Simulation summary

formula & space group & system & functional & work function φ [eV] \\
\hline
Ba2Rh & P-3m1 & (11-20) surface, 6.6 Å film & HSE06 & 2.2 \\